DFT results

At the LDA level, the anatase modification of TiO2 ((001) film strained 50% of the way to the lattice of SrRuO3, space group I41/amd) (remark: not checked against measurements) shows an energy cost of straining the stress-free cell of 17.0 meV per formula unit, a mean in-plane stress (positive for tension) of 5.1 GPa and an epitaxial strain (biaxial, positive if tensile) of 1.63 %. According to HSE06 on r²SCAN geometries, a Ga atom (neighbours O at 1.87, 1.88, 1.89 and 2.28 Å; H at 1.69 Å; nearest metal Ga at 2.83 Å; 1.69 Å from the defect) at an O vacancy holding one H (charge 0; as H on metal; the missing O was bonded to 3 Ga; nearest metals Ga at 1.7 Å, Ga at 2.0 Å, Ga at 2.2 Å, Ga at 3.0 Å and Ga at 3.4 Å) in am-Ga2O3 (remark: a learned potential made the glass; this form is never the stable one in HSE06) has a s-orbital spin population in the atom's PAW sphere of 0.038 electrons, an atomic p spin population (PAW sphere) of 0.039 electrons and a net spin of d character in the atom's projector augmented-wave sphere of 0.009 electrons.